Simulation summary

bare monoclinic ZrO2(-111), surface Zr atom (bonded to 6 O, and to O of the adsorbate; 1.2 Å below the adsorbate-free surface's top heavy atom) beside reacted H2O (split into OH (on Zr) and H (on O)), coverage 0.75 per nm² / HSE06 ΔSCF on r²SCAN+rVV10 geometries (remark: its lab check passed, but had no case like this; its calibration, in a metal, may not carry over; other products may be lower; less sure for a transition metal in a compound) / core-level Zr 3d5/2 binding energy (from the vacuum level of the adsorbate-free surface, calibrated to one measured line): 186.60 eV